Calculated properties

| compound | space group | case | theory | remark | hole effective mass (harmonic mean over directions) [m_0] |
|---|---|---|---|---|---|
| TiZrBa2O6 | Pmm2, no. 25 | +1.5% [001] uniaxial strain, lateral dimensions fixed | DFT-r2SCAN | doubtful | 1.367 |
| SnMg4SiO8 | P2/m, no. 10 | at 12 GPa | DFT-PBE | - | 1.422 |
| SnZnO2 | P4mm | - | r²SCAN+rVV10 | doubtful | 1.084 |
| YScLa2O6 | P4/mmm, no. 123 | - | DFT (LDA) | doubtful | 0.667 |